Computed values

Compound  Space group  System  Theory  Result  measured
LiAu  F-43m  -  G0W0@r2SCAN  one-shot GW gap E<sub>g</sub> to which the spectrum is adjusted 2.68 eV; calculated G0W0 band gap 2.68 eV  -
AlMoO<sub>4</sub>  C2/m  -  G0W0@r2SCAN  one-shot GW gap E<sub>g</sub> to which the spectrum is adjusted 2.30 eV; calculated G0W0 band gap 2.30 eV  -
Mg<sub>5</sub>Zn<sub>2</sub>Se<sub>7</sub>  P3m1  -  G0W0@r2SCAN  one-shot GW gap E<sub>g</sub> to which the spectrum is adjusted 1.56 eV; calculated G0W0 band gap 1.56 eV  -
zinc-blende GeSi  F-43m  -  G0W0@r2SCAN  one-shot GW gap E<sub>g</sub> to which the spectrum is adjusted 1.26 eV; calculated G0W0 band gap 1.26 eV  Si0.5Ge0.5 (alloy, amorphous): optical gap = 1.43 eV (film, hydrogenated a-Si,Ge:H, about 50 at.% Ge, magnetron sputtered, Tauc plot)
tetragonal ZrOS  P4/nmm  gap: G0W0, wavelength: 193, thickness: 500  G0W0@r2SCAN  one-shot GW gap E<sub>g</sub> to which the spectrum is adjusted 1.80 eV  -
Ca<sub>6</sub>NbO<sub>8</sub>  Cmmm  gap: G0W0, wavelength: 589, thickness: 500  G0W0@r2SCAN  one-shot GW gap E<sub>g</sub> to which the spectrum is adjusted 1.93 eV; calculated G0W0 band gap 1.93 eV  -
Ta<sub>2</sub>O<sub>3</sub>Cl<sub>3</sub>  P4/mmm  gap: G0W0, wavelength: 589, thickness: 500  G0W0@r2SCAN  one-shot GW gap E<sub>g</sub> to which the spectrum is adjusted 2.64 eV; calculated G0W0 band gap 2.64 eV  -
Pt5Hf4SnS20  C2/m  gap: G0W0, wavelength: 1310, thickness: 500  G0W0@r2SCAN  one-shot GW gap E<sub>g</sub> to which the spectrum is adjusted 2.04 eV  -